Compound, Symmetry, Method, Formation energy [eV/atom]
C7H13N3O3, P-1, r²SCAN+rVV10, -0.40
Sc3AuZn2, P4/mmm, r2SCAN, -0.57
Hf6IrTe2, P-62m, r2SCAN, -0.62
HfWMn2, Fm-3m, r2SCAN, 0.06
La8CoRhIr2, P2/m, r2SCAN, -0.48
C12H12Br2N8, C2/c, r²SCAN+rVV10, 0.06
Au4Zn, I4/m, r2SCAN, -0.10
Rb3Ce2MgS6, C2/m, r²SCAN+rVV10, -1.89